DFT results

When interstitial O near the interface of amorphous SiO2 on amorphous InGaZnO4 (4.7 Å into the amorphous InGaZnO4 from interface 1, bonded to 1 Ga + 1 In + 1 O at charge +2, bonded to 2 Ga + 2 In at charge -2) is calculated with HISS (remark: one site in one model; shallow levels aren't counted; includes a wider rearrangement of the stack; the defect moves or rebonds away from this site; its depth differs with its charge), the equilibrium charge state for E_F = E_VBM of a-InGaZnO₄ is 2 e and the q at E_F = E_CBM of amorphous InGaZnO₄ is -2 e.